Calculated properties

## Br + Pd system (two neutral atoms in free space), lowest state found, referenced to the free atoms
scalar-relativistic Hartree-Fock results
remark: not checked against measurements
interatomic potential at 0.3 Å: 9827.7 eV
interatomic potential at 0.35 Å: 6605.2 eV
interatomic potential at 0.4 Å: 4674.3 eV
interatomic potential at 0.45 Å: 3321.1 eV
interatomic potential at 0.5 Å: 2365.8 eV
interatomic potential at 0.6 Å: 1300.4 eV

## nickel disilicide(210) surface (Fm3̄m, no. 225), outer planes as cut: Ni/Si2/Ni/Si2 at depths of 0.0/0.6/1.2/1.8 Å
optB88-vdW//rev-vdW-DF2 results
remark: not checked against measurements
work function Φ: 4.69 eV
experiment: NiSi2 (Fm-3m): work function 5.03 eV

## the second intermediate in the aqueous cleavage of the Si-O bond of SiF3-OH by water, 3 further explicit waters, in pure water, associative path; at this point: adduct
ωB97M-V/SMD//B3LYP-D4 results
WBI of the Si–O bond to the leaving group: 0.69
IAO partial charge of the central Si: 2.01 e
q_IAO(leaving O): -0.89 e

## Al-substituted polar orthorhombic ZrO₂ with Al on 6.25% of cation sites and 1.56% of the O sites vacant to compensate it, stress-free, single Zr₃₀Al₂O₆₃ special quasirandom structure, lowest-barrier path found without constraints for polarization reversal in 32 formula units
r²SCAN+rVV10 results
volume per cation site (TS): 33.74 Å^3
calculated E_gap (at the transition state): 3.98 eV

## Si₂H₆ on Ni/Si-terminated NiSi(111) with preadsorbed acac (1.9 nm⁻²), 1.54 nm² cell, acac: acetylacetonate
r²SCAN+rVV10//rev-vdW-DF2 results
remark: the same calculation in rev-vdW-DF2 missed its lab check on clean surfaces
ΔE_ads (negative for stable adsorption): -0.45 eV

## aqueous cleavage of the P-O bond of PO(OH)2-OSi(OH)3 (a cluster model of phosphosilicate glass) by F⁻, 3 additional explicit water molecules, 1 M etchant, associative mechanism
ωB97M-V/C-PCM//B3LYP-D4 results
remark: this method missed its lab check; the change with temperature is unreliable
decadic logarithm of the Eyring–Polanyi rate per bond in s⁻¹ at 80 °C with etchant at 1 mol dm⁻³: -3.5

## 2L H-MoTe₂ (parallel, AbA BcB → AbA CaC sliding), at 0.5 GPa vertical pressure, sites listed from the bottom up, capitals for anions
rev-vdW-DF2 results
remark: the same calculation in r2SCAN+rVV10 missed its lab check; sensitive to the choice of valence shells
shear DW width (FK model): 2.95 nm

## the reaction CHCHCH* → C2H2* + CH* on Si-terminated CoSi2(111)
harmonic transition-state theory on r²SCAN+rVV10//rev-vdW-DF2 results
remark: the same calculation in rev-vdW-DF2 missed its lab check on barriers
log₁₀ of the forward rate constant kf (s⁻¹) at 200 °C: -1.2
log₁₀ of the forward rate constant kf (s⁻¹) at 300 °C: 1.2
log₁₀ of the forward rate constant kf (s⁻¹) at 400 °C: 3.0
log10 of the backward rate constant in site⁻¹ s⁻¹ at 300 °C and unit coverages: 6.3

## Rh on Pd's site in amorphous Pd80Si20, mean over sites
RPBE on r²SCAN geometries results
remark: not checked against measurements; a learned potential made the glass
substitutional energy with respect to bulk rhodium and bulk palladium: 0.33 eV

## clean Rh(111), C atom (bonded to 3 H and B, and to Rh of the surface; one of 3 alike) of intact adsorbed BMe3, at a coverage of 1.01/nm²
r²SCAN on r²SCAN+rVV10 geometries results
net Bader charge of the carbon atom in the ground state: -0.73 e
QTAIM charge of C in the presence of the core hole, including the hole's charge: -1.37 e
adsorbate Bader electron gain in the core-hole state (overstates charge transfer): 0.57

## gaseous WCl2(NH2), name: amidodichlorotungsten
B2GP-PLYP-D3(BJ)//ωB97X-D3(BJ) results
remark: the doublet is spin-contaminated, so the true gap may differ much
doublet-state electronic energy with respect to the quartet state: 0.43 eV

## a-SiO₂ (4.1 OH/nm²), Si2H6 adsorbed, slab cell with a surface area of 1.45 nm²
HSE06-D3(BJ)//r²SCAN+rVV10 results
remark: not checked against measurements; one patch of a glass that a learned potential made; the slab has a lower form
energy change on adsorption of the intact molecule (negative if bound): -0.66 eV